Computed values

1. hexagonal close-packed Pb, relaxed from C2/m: WC (remark: doubtful: it includes the strain energy of another functional's geometry) energy relative to the face-centred cubic (fcc) structure 6.18 meV atom⁻¹
2. hcp Au in P63/mmc: WC (remark: doubtful: it includes the strain energy of another functional's geometry) energy relative to the face-centred cubic (fcc) structure 3.26 meV atom⁻¹
3. hcp Sr in P63/mmc: RPA@r2SCAN energy relative to the face-centred cubic (fcc) structure 6.00 meV atom⁻¹
4. body-centered cubic Pt: GFN1-xTB (tight binding) energy relative to the face-centred cubic (fcc) structure 7.35 meV atom⁻¹